Simulation summary

Co2P in Pm
functional: r²SCAN
partial DOS of Co 3d states at E_F per eV and Co atom: 0.21
partial DOS of P 3p states at E_F per eV and P atom: 0.042